Calculations on an atomically thin sheet of Hf₃Zr₂S₉Se [Cm] (2 monolayers) with r2SCAN+D3(BJ)-ATM yield an ionization potential of 6.51 eV. With PBEsol+D3, we obtain for a neutral H interstitial in InAs [P3m1] (36-atom cell) a calculated occupied-unoccupied gap of 0.000 eV. With r2SCAN meta-GGA, we obtain for hexagonal close-packed palladium(101̄0) (14.4 Å slab) a D(E) averaged from about 0.2 eV below to about 0.2 eV above EF of 1.658 states/eV per atom. With DFT (PBE), we obtain for FeSbAs [Pmn2₁] (remark: doubtful: the gap is so narrow that the bands may be crossed or inverted) a calculated Eg (direct) of 0.334 eV. With DFT (PBE), we obtain for AlB₇N₈ [Cm] a lattice parameter a of 11.54 Å, a lattice constant b of 2.628 Å and a c lattice constant of 8.752 Å. Calculations on a film with its surfaces parallel to the (111) planes of calcium fluoride (slab thickness of about 13 Å) with HSE06@PBE yield a calculated energy gap of 8.67 eV. With DFT (PBE), we obtain for rutile-type silica(110) (12.0 Å slab) an ionization potential of 7.96 eV. Measurements on SiO2 (amorphous) find an ionisation energy of 9.4 eV. Calculations on C incorporated on the N sublattice in wurtzite aluminum nitride (4.17% C doping) with DFT (PBEsol) yield a total magnetic moment per cell of 1 μB and a maximum local spin moment of 0.175 μB.